* AlRu [Pm-3m, cubic], substitutional Nb on the Ru sublattice at an anti-phase boundary on (110), fault vector 1/2[1-11], slid laterally off the ideal configuration: PBEsol on r2SCAN geometries (remark: not checked against measurements; the reference site may not be converged) segregation energy (on the site nearest the fault plane, negative if bound) -0.188 eV
* S in place of one Si atom 2.6 Å below the Si-terminated MnP-type RhSi(011) surface, axes b < a < c: BEEF-vdW on rescaled rev-vdW-DF2 geometries (remark: the same calculation in rev-vdW-DF2 missed its lab check on pure metals; reference state: run without spin, though it may be magnetic) segregation energy (from the like site 4.2 Å deep, negative if this site is favored) 0.40 eV
* OZn [P6<sub>3</sub>mc, hexagonal], As_O at the inversion domain boundary with the IDB* structure on the (10-10) plane, defect charge of -1: HSE06 on r2SCAN geometries (remark: not checked against measurements) segregation energy (on the site nearest the fault plane, negative if bound) 0.096 eV, segregation energy (on the lowest site near the fault, negative if bound) -0.022 eV
* Al<sub>3</sub>Sc [Pm-3m, cubic], niobium on the aluminum sublattice at an SISF on (111), rigid-body shift (1/3)[-1-12]: PBEsol on r2SCAN geometries (remark: not checked against measurements) segregation energy (on the site nearest the fault plane, negative if bound) -0.179 eV, segregation energy (on the lowest site near the fault, negative if bound) -0.165 eV
* CdS [P6<sub>3</sub>mc, hexagonal], Cl_S at the (0001) I2 stacking fault, defect charge of +1: PBEsol on r2SCAN geometries (remark: not checked against measurements) segregation energy (on the site nearest the fault plane, negative if bound, from the side of the polar fault on which the guest's energy is lower) 0.034 eV, segregation energy (on the lowest site near the fault, negative if bound, from the side of the polar fault on which the guest's energy is lower) 0.005 eV
* Cu [Fm-3m, cubic], H interstitial at the (111) coherent twin boundary: PBEsol on r2SCAN geometries (remark: not checked against measurements) segregation energy (on the lowest site in the fault, negative if bound) -0.025 eV
* Ni substituting for one Si atom at a depth of 2.1 Å in Sc-terminated ScSi(010), axes c < a < b: RPBE on rescaled rev-vdW-DF2 geometries (remark: the same calculation in rev-vdW-DF2 missed its lab check on pure metals; reference state: run without spin, though it may be magnetic) segregation energy (from the like site 5.4 Å deep, negative if this site is favored) -0.21 eV
* GaSb [F-43m], Se on Sb's site at the antiphase boundary on (110), charge +1: HSE06 on r2SCAN geometries (VASP) (remark: not checked against measurements) segregation energy (on the site nearest the fault plane, negative if bound) 0.326 eV, segregation energy (on the lowest site near the fault, negative if bound) -0.036 eV